Simulation summary

| Crystal | Space group | System | Theory | Remark | Result |
|---|---|---|---|---|---|
| solid Hf(C5H4SiMe3)(C7H7) (C5H4SiMe3 has SMILES C[Si](C)(C)c1cc[cH-]c1, C7H7 has SMILES C1=CC=C[CH-]C=C1) | - | molecular crystal, space group P21/c, 4 formula units per primitive cell, hypothetical packing copied from the Zr analogue | r2SCAN-D4//rev-vdW-DF2 | the same calculation in rev-vdW-DF2 missed its lab check on differences between like compounds; melting and decomposition are ignored; this method overstates metal-organics' vapor pressures, on average over tenfold | log10 of the vapor pressure in Pa (25 °C) -0.4; log10 of the vapor pressure in Pa (75 °C) 2.1; log10 of the vapor pressure in Pa (125 °C) 3.9; log10 of the vapor pressure in Pa (175 °C) 5.3; sublimation temperature at a vapor pressure of 1 Torr 349 K |
| gaseous benzotriazole | - | - | B2GP-PLYP-D3(BJ)//ωB97X-D3(BJ) | more diffuse functions might bind the anion more; the ion is at best metastable; a dipole-bound anion wouldn't show in this basis | adiabatic electron affinity -0.20 eV |
| CCHC adsorbed on Ru(0001) precovered with 9.8 O per nm² | - | 1.02 nm² cell | rev-vdW-DF2 | - | net Bader charge on the adsorbate -0.69 e; work function change on adsorption -0.31 eV; highest harmonic wavenumber of the adsorbate 3045 cm-1 |
| rutile TiO<sub>2</sub> supercell (8 formula units) with 1 Ge substituting for Ti | - | stress-free, space group C2/m, the ideal rutile cell's axes a ≤ b | PBEsol on r2SCAN+rVV10 geometries | not checked against measurements | mean Born effective charge of O along a -2.95 e; mean Born effective charge of O along b -2.95 e; mean Born effective charge of O along c -3.56 e |
| gaseous [Mg(NH2)2]2 | - | - | PBE0-D3(BJ) | - | shortest Mg-N distance (centre to ligand) 1.900 Å; longest Mg-N distance (centre to ligand) 2.068 Å; intrinsic atomic orbital charge on the central Mg 1.58 e; Bader charge on the central Mg 1.70 e; distance between the two central atoms 2.918 Å |
| vitreous HfO<sub>2</sub> | - | reaction Hf-O + H2 → Hf-H + H-O of one molecule with one Hf-O bond, final state of the reaction at one typical site: 2.2 Å bond, attacked Hf with 8 O neighbors, leaving O with 3 Hf neighbors, angles to the bond 103° and 144° | r2SCAN+rVV10 | a learned potential made the glass; other bonds change too; the attacked bond doesn't fully break | Bader charge of the attacked Hf 2.60 e; Bader charge of the leaving O -1.32 e; Bader charge of the molecule's attacking H -0.56 e; Bader charge of the transferred H 0.63 e |
| gas-phase reaction WOF2 → WF2 + O | - | - | a collision-limit estimate on ωB97M(2)//PBE0-D3(BJ) with Lindemann falloff | not checked against measurements; spin-orbit coupling is treated only roughly; a ground state's spin is unsure | log10 of an upper bound on the rate constant in s⁻¹ (300 °C, in 100 Pa of N2) -53.0 |
| amorphous In-Ga-Zn oxide (In:Ga:Zn = 2:1:3) | - | O atom (bonded to 2 In and 1 Zn; 3.79 Å from the defect) at an O vacancy holding one H (charge +1; as H on metal; the missing O was bonded to 1 In, 2 Ga and 1 Zn; nearest metals Ga at 1.8 Å, Zn at 2.0 Å, Ga at 2.3 Å, In at 2.6 Å and In at 3.3 Å) | HSE06 on r2SCAN geometries | such values missed their lab check; a learned potential made the glass | quadrupole coupling C_Q of ¹⁷O -4.74 MHz |
| zinc-blende GaAs | F-43m | Hf on Ga's site, net spin 0 μB at charge +1 and 1 μB at charge 0 | DD-r2SCAN | - | transition level above valence band (+1/0) 1.28 eV; transition level below conduction band (+1/0) 0.07 eV |
| adsorbed CHC on Rh(111) with preadsorbed O at 6.0 atoms/nm² | - | periodic surface cell of 1.01 square nanometres | rev-vdW-DF2 | - | shortest bond from adsorbate C to surface Rh 1.95 Å; C-C bond length within the adsorbate 1.37 Å; C-H bond length within the adsorbate 1.09 Å |
| amorphous indium gallium oxide with an atomic In:Ga ratio of 1:1 | - | Ga atom (bonded to 5 O; 3.19 Å from the defect) at an O vacancy holding two H (charge 0; as two H on metals; the missing O was bonded to 2 In and 1 Ga; nearest metals Ga at 1.9 Å, In at 2.1 Å, In at 2.2 Å, Ga at 3.6 Å and In at 3.7 Å) | r²SCAN | such values missed their lab check; a learned potential made the glass | quadrupole coupling C_Q of ⁷¹Ga 10.3 MHz; field-gradient asymmetry η 0.41 |
| the reaction CH3C* → CH2C* + H* on Al-terminated γ-TiAl(110) | - | - | RPBE//rev-vdW-DF2 | not checked against measurements | reaction energy (each species adsorbed separately) 0.12 eV |
| wurtzite AlN with Mg on 16.7% of the cation sites and V on 8.33% of the cation sites | - | stress-free, one quasi-random Al36Mg8V4N48 cell, single domain | HSE06 | the same calculation in r2SCAN+rVV10 missed its lab check | piezoelectric constant d33 7.3 pm/V; piezoelectric constant d31 -2.8 pm/V; piezoelectric constant d15 -2.3 pm/V; piezoelectric constant d33,f of a clamped film (along c) 5.24 pm/V |
| the reaction AlF2* → AlF* + F* on Al/Ni-terminated NiAl(110) | - | - | harmonic transition-state theory on rev-vdW-DF2 | this method missed its lab check on barriers | log10 of the forward rate constant in s⁻¹ (200 °C) 4.5; log10 of the forward rate constant in s⁻¹ (300 °C) 6.0; log10 of the forward rate constant in s⁻¹ (400 °C) 7.1; log10 of the backward rate constant in s⁻¹ (300 °C, per site at unit coverages) 12.4 |
| antipolar Pbca phase of Hf<sub>0.5</sub>Zr<sub>0.5</sub>O<sub>2</sub> with 6.25% Ce substitution on the cation sublattice | - | polar-phase (111) in-plane lattice, ε<sub>∥</sub> = -3%, this phase in its lowest-energy epitaxial orientation, single quasirandom Hf<sub>15</sub>Zr<sub>15</sub>Ce<sub>2</sub>O<sub>64</sub> supercell | r²SCAN | not checked against measurements | energy relative to the polar Pca21 film -10.9 meV per formula unit |
| gaseous Ga(NEt2)3 | - | name: tris(diethylamido)gallium | ωB97M-V without VV10//ωB97X-D3(BJ) | - | dipole moment 0.37 D |
| amorphous Ga-Zn oxide (Ga:Zn = 1:2) | - | Zn atom (bonded to 5 O; 3.98 Å from the defect) at an O vacancy holding one H (charge +1; as H on metal; the missing O was bonded to 4 Zn; nearest metals Zn at 1.8 Å, Zn at 2.0 Å, Zn at 2.5 Å, Zn at 3.0 Å and Ga at 3.0 Å) | LAK on r2SCAN geometries | such values missed their lab check; a learned potential made the glass | quadrupole coupling C_Q of ⁶⁷Zn 28.6 MHz |
| the gas-phase dissociative ionization e⁻ + P(tBu)Cl2 → P(tBu)Cl + Cl⁺ + 2 e⁻ | - | - | PBE0-D3(BJ)//ωB97X-D3(BJ) | not checked against measurements | thermochemical threshold energy at 0 K 16.43 eV |
| Sc(C<sub>2</sub>H<sub>4</sub>)Cl<sub>2</sub> adsorbed on the Al/Sc termination of Al<sub>3</sub>Sc(111) | - | - | optB88-vdW//rev-vdW-DF2 | the same calculation in rev-vdW-DF2 missed its lab check | formation energy (against Sc(s), CH4(g), HCl(g) and H2(g)) -3.67 eV |
| In-Ga-Zn oxide (amorphous, 1:1:2 metal atomic ratio) | - | In atom (bonded to 5 O; 3.43 Å from the defect) at interstitial H (charge +1; as a hydroxyl; nearest metals Zn at 2.4 Å, Zn at 2.6 Å, Zn at 2.9 Å, In at 2.9 Å and In at 3.4 Å) | r²SCAN | such values missed their lab check, which had only other elements; a learned potential made the glass | quadrupole coupling C_Q of ¹¹⁵In 268 MHz; field-gradient asymmetry η 0.29 |
| amorphous-phase InGaZnO<sub>4</sub> | - | O atom (neighbours Ga at 1.81 Å (which has 4 O), Ga at 1.82 Å (4 O), Zn at 1.96 Å (4 O)), pristine, quenched model 3, 1 eV broadening, energies calibrated against the measured ZnO peak | LAK with a full core hole on r2SCAN geometries | not checked against measurements; a learned potential made the glass | peak cross-section of the O K-edge absorption (1st of 2 peaks) 1.10 Mb; peak cross-section of the O K-edge absorption (2nd of 2 peaks) 0.85 Mb |
| β-N<sub>4</sub>Si<sub>3</sub> | - | interstitial carbon (C<sub>i</sub>), overall spin moment 1 μB when the defect charge is -1, 0 μB when it is -2, metastable arrangement when it is -1 | r²SCAN | other motions may carry the capture; such barriers missed their lab check, and real ones can be far lower | Marcus capture barrier (electron capture at charge -1) 0.28 eV |
| adsorbed Ir cluster of size n = 5 on Cu(100) | - | most stable structure located, not reacted with the substrate | RPBE | the same calculation in r2SCAN+rVV10 missed its lab check; a larger cell may hold a lower, longer shape | binding energy per atom against isolated adatoms (positive if bound) 0.89 eV; energy to detach one atom as an isolated adatom 1.03 eV; energy per atom relative to the bulk metal 1.34 eV; binding energy per atom against free atoms (positive if bound) 5.19 eV |
| a free-standing (101) film of 6 cation layers cut from tetragonal (P42/nmc) HfO2 | - | indexed on a 3.6 × 3.6 × 5.2 Å cell, bare, doped with 2 La for Hf and 1 O vacancy per 45 Å² cell, dopants in the middle layers | r2SCAN+rVV10 | not checked against measurements; includes the doped film's leaving its phase | mean effective coordination number of La 7.75; mean bond length of La 2.447 Å; mean Bader charge of La 2.16 e; shortest distance from La to La 3.67 Å; shortest distance from La to O vacancy 4.03 Å; mean change in the bond vectors far from the dopants 0.51 Å |